Simulation summary

The (010) surface of V4W5 in C2/m (8.6 Å film) was studied in optB88-vdW (remark: doubtful: it includes the strain energy of another functional's geometry), where its surface formation energy equals 3.12 J m-2.
A (112̄0)-oriented surface of Al₃NbTi₂ in P3̄m1, no. 164 (6.8 Å film) was studied in LDA (remark: doubtful: it includes the strain energy of another functional's geometry), where its surface formation energy equals 1.97 J m-2.
A (101̄0)-oriented surface of CoRuTa in P6₃/mmc, no. 194 (7.3 Å film) was studied in MACE-MPA-0 (machine-learned potential), where its surface formation energy equals 2.71 J m-2.
A (010)-oriented surface of ordered Ge₀.₇₅Si₀.₂₅C in Cm, no. 8 (13.0 Å film) was studied in PBEsol, where its surface formation energy equals 0.85 J m-2.
The (010) surface of Li3OsO4 in C2/m (4.3 Å film) was studied in r2SCAN (remark: not the ground state), where its surface formation energy equals 1.57 J m-2.
Within LDA, the (110) surface of Ta2Mo3 in P4/mmm (4.5 Å film) (remark: doubtful: it includes the strain energy of another functional's geometry) is found to have a surface formation energy of 3.30 J m-2.
A (010)-oriented surface of caesium sulfide (Cs₂S) in Pnma, no. 62 (13.2 Å film) was studied in HSE06, where its surface formation energy equals 0.18 J m-2.
Within PBEsol, a (010)-oriented surface of F₆In₂Ti in C2/m, no. 12 (3.8 Å film) is found to have a surface formation energy of 0.15 J m-2.